Crystal, Symmetry, Functional, Result
rhombohedral AgBi2RuO6 (silver bismuth ruthenium oxide), R3, r²SCAN, ratio of bulk modulus to shear modulus 5.81; speed of longitudinal sound waves 3.49 km/s; transverse wave speed c_T 1.31 km/s; average speed of sound 1.48 km/s; Debye temp. 183 K; minimum lattice thermal conductivity 0.58 W/m-K
orthorhombic SrMgPd2In4 intermetallic, Amm2, r²SCAN, Sr 4d partial density of states at the Fermi level per eV per Sr atom 0.25; Pd 4d partial density of states at the Fermi level per eV per Pd atom 0.14; In 5s partial density of states at the Fermi level per eV per In atom 0.044; In 5p partial density of states at the Fermi level per eV per In atom 0.32
triclinic C18H24I2, P-1, r2SCAN+rVV10, C 2p electron count per atom (filled states) 3.1; H 1s electron count per atom (filled states) 0.7; normalized first moment of the occupied H 1s projected density of states about the VBM -4.80 eV; I 5p electron count per atom (filled states) 5.1; normalized first moment of the occupied I 5p projected density of states about the VBM -0.90 eV
Pb5Zr2Ti3O15, Pmm2, r2SCAN + SOC, valence-band spin splitting 12 meV; linear spin-splitting coefficient for holes 0.39 eV Å; spin splitting of the conduction band 56 meV
monoclinic Ca3Pt3Al8 intermetallic, C2/m, r²SCAN, average atomic basin volume of calcium from Bader analysis 13.2 Å³; average atomic basin volume of platinum from Bader analysis 36.7 Å³; average atomic basin volume of aluminum from Bader analysis 13.8 Å³
Cu5Au7Sn, Imm2, r²SCAN, Cu 3d partial density of states at the Fermi level per eV per Cu atom 0.099; Au 5d partial density of states at the Fermi level per eV per Au atom 0.082; Sn 5s partial density of states at the Fermi level per eV per Sn atom 0.052; Sn 5p partial density of states at the Fermi level per eV per Sn atom 0.50
monoclinic Ca8RhAg2 intermetallic, C2/m, r²SCAN, elastic stiffness constant C44 14.2 GPa; elastic stiffness constant C55 10.6 GPa; elastic stiffness constant C66 16.6 GPa; elastic stiffness constant C15 2.7 GPa; elastic stiffness constant C25 -0.2 GPa; elastic stiffness constant C35 1.5 GPa
cubic RuRhGaSn intermetallic, F-43m, r²SCAN, rigidity modulus 61.0 GPa; elastic modulus 166 GPa; negative ratio of transverse to axial strain 0.36; mass density 10.8 g/cc; K 197 GPa; A_U 0.33